First-principles data

## Zr<sub>2</sub>CoNi in P2<sub>1</sub>/m, No. 11, (001) biaxial strain, ε = +1%
r²SCAN+rVV10 results
mean atomic volume: 16.2 Å³/atom

## Nowotny–Juza lithium zinc arsenide, ε = +2% along [110], all other strain components zero
M11 results
calculated direct band gap: 5.693 eV
expt.: unstrained LiZnAs (F-43m): band gap = 1.51 eV

## vanadium pentoxide (V<sub>2</sub>O<sub>5</sub>) in P-1, No. 2
HSE06+D3(BJ) results
minimum optical phonon frequency ω<sub>min</sub> at the Γ point (imaginary modes negative): 77.94 cm-1

## TiSnTaSe<sub>6</sub> in P3m1, No. 156
rVV10 results
elastic tensor component C<sub>33</sub>: 45.04 GPa
elastic tensor component C<sub>44</sub>: 10.43 GPa
VRH Poisson's ratio: 0.266

## InAl<sub>2</sub>NAs<sub>2</sub> in I-4m2, No. 119, +3% (001) biaxial strain, out-of-plane dimension fixed
SCAN+rVV10 results
E(ε) − E(0): 21.50 meV/atom
mean in-plane stress (negative in compression): 5.987 GPa

## AuSn<sub>2</sub> in Pnnm, No. 58, (010) biaxial strain, ε = +1.5%
hybrid DFT (HSE06) results
remark: without LO-TO splitting
maximum zone-center phonon frequency (no LO-TO splitting): 161 cm-1

## Ca<sub>4</sub>SnPbTe<sub>6</sub> in C2/m, No. 12
r²SCAN+rVV10 results
hole eff. mass (directional harmonic avg.): 0.215 m_e

## ordered Sc<sub>0.5</sub>Al<sub>0.5</sub>N in R-3m, No. 166, -2.4% uniaxial deformation along [11-20]
PET-OMAD-S (machine-learned potential) results
E(ε) − E(0): 7.346 meV/atom
uniaxial tensile stress (negative in compression): -10.61 GPa

## LiNbO3-type zinc metatitanate in R3c, No. 161
DFT-PBEsol results
minimum optical phonon frequency ω<sub>min</sub> at the Γ point (imaginary modes negative): 122.4 cm-1
average lattice thermal conductivity at 300 K: 4.658 W/m·K
κ<sub>lat</sub> ⊥ c at 300 K: 4.520 W/m·K
lattice thermal conductivity parallel to c (300 K): 4.933 W/m·K
average lattice thermal conductivity of the isotopically pure crystal at 300 K: 4.684 W/m·K

## HgZnSeS in Cc, No. 9
PET-OMAD-S (machine-learned potential) results
bulk modulus K: 61 GPa

## ScTaAg<sub>8</sub> in P4/m, No. 83
DFT (r2SCAN) results
remark: without LO-TO splitting
maximum zone-center phonon frequency (no LO-TO splitting): 215 cm-1

## Al<sub>4</sub>NAs<sub>3</sub> in Amm2, No. 38, (010) biaxial strain, ε = +1%
DFT-PBEsol results
remark: without LO-TO splitting
maximum zone-center phonon frequency (no LO-TO splitting): 548 cm-1

## Sc3GaAlN5 in I4mm
PET-MAD-S 1.6 (machine-learned potential) results
remark: without LO-TO splitting
maximum zone-center phonon frequency (no LO-TO splitting): 770 cm-1

## WCu<sub>4</sub> in I4/mmm, No. 139
DFT-PBEsol results
remark: doubtful
mean density of states in a window of roughly ±0.2 eV centred on E<sub>F</sub>: 0.462 states/eV per atom

## BaSn2O3 in C2/c, +2.25% shear strain between [001] and [010]
r²SCAN+D3(BJ)-ATM results
average high-frequency dielectric constant: 5.401
long-wavelength refractive index n<sub>∞</sub> averaged over polarisation directions: 2.324

## InPtPd<sub>2</sub> in P4/mmm, No. 123
DFT-PBEsol results
mean density of states in a window of roughly ±0.2 eV centred on E<sub>F</sub>: 0.804 states/eV per atom
mean Fermi velocity ⟨v<sub>F</sub>⟩: 3.625 10⁵ m/s
isotropic shear modulus μ (Hill approximation): 58.24 GPa
Young's modulus E in the Hill approximation: 158.6 GPa
elastic tensor component C<sub>11</sub>: 238.1 GPa
elastic tensor component C<sub>12</sub>: 163.0 GPa

## barium sulfate (BaSO<sub>4</sub>) in I4<sub>1</sub>/amd, No. 141
HSE06+BSE results
E<sub>b</sub> (lowest direct exciton): 1.083 eV
BSE refractive index at 589 nm: 1.714
expt.: BaSO4 (barite): refractive index = 1.637 (at 589 nm, one index of a birefringent crystal)

## ordered NbS<sub>1.5</sub>Se<sub>0.5</sub> in Pm, No. 6
rVV10 results
mean atomic volume: 20.8 Å³/atom

## PN<sub>2</sub>Br<sub>5</sub> in P1, No. 1
BEEF-vdW results
ΔH<sub>f</sub>: -0.37 eV atom⁻¹

## TiWC in I4<sub>1</sub>md, No. 109
r²SCAN-L results
ΔH<sub>f</sub>: -0.44 eV atom⁻¹

## Sc<sub>2</sub>RuCo<sub>3</sub> in R-3m, No. 166
HISS results
calculated electronic band gap: 0.00 eV

## Pb2CdSnTe4 in P4mm, -2.4% biaxial strain in the (110) plane, other dimensions held
DFT (r2SCAN) results
remark: without LO-TO splitting
maximum zone-center phonon frequency (no LO-TO splitting): 132 cm-1

## Mg2Cd3HgSe6 in P3m1
mBEEF results
electron effective mass m*: 0.12 m_e

## Cu<sub>3</sub>In<sub>2</sub>Ge in P6/mmm, No. 191
DFT-PBEsol results
remark: without LO-TO splitting
maximum zone-center phonon frequency (no LO-TO splitting): 238 cm-1

## LiYRhAs in F-43m, No. 216
DFT (r2SCAN) results
calculated electronic band gap: 0.57 eV

## V4CN3 in Pmm2
DFT-PBEsol results
ρ(300 K): 26.5 μΩ·cm

## MgIr<sub>2</sub>Ga in P4/mmm, No. 123, +1.5% (100) biaxial strain, out-of-plane dimension fixed
DFT (r2SCAN) results
mean density of states in a window of roughly ±0.2 eV centred on E<sub>F</sub>: 0.261 states/eV per atom
mean Fermi velocity ⟨v<sub>F</sub>⟩: 9.295 10⁵ m/s
E(ε) − E(0): 9.114 meV/atom
mean in-plane stress (negative in compression): 6.674 GPa

## gamma-magnesium orthogermanate, +3% uniaxial deformation along [001]
BLYP results
E(ε) − E(0): 5.455 meV/atom
uniaxial tensile stress (negative in compression): 5.419 GPa

## Cr2Ni in Fmmm
hybrid DFT (HSE06) results
minimum optical phonon frequency ω<sub>min</sub> at the Γ point (imaginary modes negative): 70.82 cm-1

## Na<sub>2</sub>HgBr<sub>3</sub>Cl in Cm, No. 8
DFT (r2SCAN) results
remark: without LO-TO splitting
maximum zone-center phonon frequency (no LO-TO splitting): 260 cm-1

## Cu<sub>3</sub>TaSe<sub>2</sub>Te<sub>2</sub> in Cmm2, No. 35
DFT-PBEsol results
mean atomic volume: 23.5 Å³/atom

## ordered Mg<sub>0.5</sub>Zn<sub>0.5</sub>Se in R3m, No. 160
DFT (r2SCAN) results
unit-cell edge length a: 4.099 Å
c-axis lattice parameter: 20.15 Å
density: 4.207 g/cm^3
average nearest-neighbor distance: 2.483 Å